DFT results

Mg<sub>3</sub>ZrTi<sub>2</sub>N<sub>6</sub> in C2/m, No. 12
functional: r2SCAN+rVV10
remark: doubtful: it includes the strain energy of another functional's geometry
energy of mixing from MgTiN2 and MgZrN2 in the R-3m structure: 23.21 meV/atom